isolated GaN(0001) slab of 6 cation planes built from the P6_3mc wurtzite phase, 2×2 cell (35 Å²), adsorbed ion pairs at 2 per cell, F⁻ on the positive face, H⁺ on the negative face / r²SCAN+rVV10 (remark: not checked against measurements; includes the effect of the field from its faces' net charge) / excess stress per face along the cell's 6.37 Å edge (positive if tensile): -2.32 N/m / excess stress per face perpendicular to the cell's 6.37 Å edge (positive if tensile): -1.88 N/m / magnitude of the shear excess stress per face along the cell's 6.37 Å edge: 0.33 N/m